Simulation summary

cubic yttria, indium-on-yttrium substitution (site 1 of 2), 1 in every 16 substituted | r²SCAN | cell parameter a: 10.59 Å | average nearest-neighbor distance at the 6-coordinate dopant site: 2.224 Å | per-atom volume change ΔV/V0: -0.729 %
Sc6InGa (P4/mmm), niobium-on-scandium substitution (next to 4 In and 8 Sc), 1 in every 24 substituted | r²SCAN | cell parameter a: 4.446 Å | c-axis lattice parameter: 8.815 Å | average nearest-neighbor distance at the 12-coordinate dopant site: 3.110 Å | per-atom volume change ΔV/V0: -1.274 %